Computed values

At the HSE level, Ca on Al's site next to Ca on Al's site in wurtzite AlN [P63mc] (charge -1, spin 1/2, about Cs symmetry, nucleus: N with 4 Al at 1.87 to 1.91 Å, 2.83 Å from the atom with the most spin, mean of 2 alike) shows an isotropic ¹⁴N hfcc of 3.94 MHz, a ¹⁴N dipolar HFCC A_dip (A∥ = A_iso + 2A_dip) of 2.53 MHz, a ¹⁴N nuclear quadrupole coupling constant of 0.20 MHz, a nuclear quadrupole coupling asymmetry η of 0.37, a Voronoi spin population of the atom of 0.043 electrons and a s-projected spin magnetization within the atom's PAW sphere of 0.002 electrons.
At the r2SCAN on HSE06 geometries level, Se on N's site in β-Si3N4 [P63/m] (charge -2, spin 1/2, on the N site with 3 Si at a mean 1.74 Å, about C1 symmetry, nucleus: N with 3 Si at 1.71 to 1.79 Å, 1.79 Å from the atom with the most spin) (remark: this charge is never the stable one; in a test radical the isotropic part was over 25% off the all-electron value) shows an isotropic ¹⁴N hfcc of 43.8 MHz and a ¹⁴N dipolar HFCC A_dip (A∥ = A_iso + 2A_dip) of 3.02 MHz.